- Cs₄GaB₃Se₁₂ (space group No. 1): GGA-PBE density 4.111 g/cm³, mean distance to the nearest neighbour 2.454 Å, lattice constant a 6.442 Å, lattice constant b 7.809 Å, lattice constant c 13.17 Å, mean distance from B to its 4 nearest neighbours 2.079 Å
- Ge (space group C2/m): r2SCAN meta-GGA density 5.073 g/cm³, mean distance to the nearest neighbour 2.440 Å, lattice constant a 14.42 Å, lattice constant b 4.021 Å, lattice constant c 6.605 Å, β of the conventional cell 96.81 °; vs lab value: Ge (diamond cubic, Fd-3m): density 5.323 g/cm³ (293 K)
- PtCo2NiAl4 (space group P4/mmm): GGA-PBE density 7.959 g/cm³, mean distance to the nearest neighbour 2.509 Å, lattice constant a 2.843 Å, lattice constant c 12.38 Å, mean distance from Ni to its 8 nearest neighbours 2.502 Å, mean distance from Co to its 8 nearest neighbours 2.479 Å
- AlGaSbBi (space group No. 24): GGA-PBE density 5.591 g/cm³, mean distance to the nearest neighbour 2.724 Å, lattice constant a 6.335 Å, lattice constant b 6.335 Å, lattice constant c 12.65 Å, mean distance from Ga to its 4 nearest neighbours 2.744 Å